DFT results

Compound & Symmetry & Functional & Remark & r2SCAN+U phonon thermal conductivity in the a direction at 300 K from Boltzmann transport theory [W/m·K] & κ$_{lat}$,b (300 K, BTE, r²SCAN+U) [W/m·K] & Phonon thermal conductivity in the c direction at 300 K from the BTE with r2SCAN+U force constants [W/m·K] & Phonon thermal conductivity κ$_{ph}$ in the direction where it is highest, from the Boltzmann equation with r2SCAN+U at 300 K [W/m·K] & κ$_{l}$,avg (300 K, isotopically pure, BTE, r²SCAN+U) [W/m·K] \\
\hline
monoclinic Mn$_{2}$Na$_{3}$O$_{6}$Sb & C2/m, no. 12 & r2SCAN+U & without scattering by spins & 6.34 & 6.07 & 4.64 & 6.35 & 5.65 \\
monoclinic NiO$_{6}$Si$_{2}$Zn & C2/c, no. 15 & r2SCAN+U & without scattering by spins & 5.50 & 5.54 & 10.03 & 10.79 & 7.35 \\
tetragonal Cr$_{2}$CuO$_{4}$ & I4$_{1}$/amd, no. 141 & r2SCAN+U & without scattering by spins & 6.66 & 6.66 & 6.14 & 6.66 & 6.52 \\
MnTaO4 & P-1 & r2SCAN+U & without scattering by spins & 8.35 & 10.13 & 6.63 & 11.03 & 8.50 \\
ZnFeGe2O6 & C2/c & r2SCAN+U & without scattering by spins & 4.50 & 4.11 & 5.95 & 7.23 & 5.10 \\
tetragonal BiFeO$_{4}$ & I4$_{1}$md, no. 109 & r2SCAN+U & without scattering by spins & 10.45 & 10.45 & 12.80 & 12.80 & 11.24 \\
monoclinic BaFeO$_{8}$P$_{2}$ & C2/m, no. 12 & r2SCAN+U & without scattering by electrons or spins; metallic, and in good metals electrons carry most of the heat; the lattice part leaves out scattering by electrons, so may be too high & 1.54 & 2.28 & 1.42 & 2.28 & 1.74 \\
monoclinic Ge$_{3}$Mn$_{2}$O$_{8}$ & C2/m, no. 12 & r2SCAN+U & without scattering by spins & 9.51 & 10.85 & 13.60 & 13.69 & 11.08 \\